Calculated properties

Task: estimate the r2SCAN result for a tetragonal Zn4Ag3Pt(110) slab [P4/mmm, no. 123] (film 6.1 angstroms in thickness).
Answer: average nearest-neighbor distance ⟨dNN⟩ 2.648 Å, vertical distance between the film's topmost and bottommost nuclei 4.656 Å and minimum nearest-neighbour distance 2.537 Å

Task: estimate the HSE06 result for an orthorhombic Zn3Hg2S5(100) slab [Imm2, no. 44] (film 7.8 angstroms in thickness).
Answer: average nearest-neighbor distance ⟨dNN⟩ 2.332 Å, vertical distance between the film's topmost and bottommost nuclei 6.501 Å and minimum nearest-neighbour distance 2.274 Å

Task: estimate the PBEsol result for a tetragonal TlNi2Se2(101) slab [I4/mmm, no. 139] (film 11.0 angstroms in thickness).
Answer: average nearest-neighbor distance ⟨dNN⟩ 2.417 Å, vertical distance between the film's topmost and bottommost nuclei 10.36 Å and minimum nearest-neighbour distance 2.216 Å

Q: What does r2SCAN give for an orthorhombic PtRb2As2(100) slab [Cmcm, no. 63] (film 6.6 angstroms in thickness)?
A: The average nearest-neighbor distance ⟨dNN⟩ is 2.812 Å, the vertical distance between the film's topmost and bottommost nuclei is 5.459 Å and the minimum nearest-neighbour distance is 2.441 Å.